Relaxed structures from a DFT study of the aqueous cleavage of the Si-O bond of Si(CH2NH2)(OH)2-OSiH3 (a cluster model of a low-k film or a silane's monolayer) by water; 3 further explicit waters

They can include metastable forms and fragments. Learned potentials proposed many of the starting structures.

A reactant or product on its own (1 C, 7 H, 1 N, 3 O and 1 Si atoms, singlet), relaxed in B3LYP-D4 in a continuum of water:
13
pbc="F F F"
N -0.213 1.57 0.105
C -0.601 0.251 0.708
Si 0.235 -1.228 -0.146
O 1.855 -0.814 -0.242
O -0.14 -1.071 -1.77
O -0.128 -2.583 0.554
H -0.661 2.366 0.578
H 0.803 1.723 0.153
H -1.696 0.179 0.644
H -0.33 0.297 1.773
H 2.374 -0.942 0.565
H -1.021 -1.374 -2.033
H -0.475 1.626 -0.889
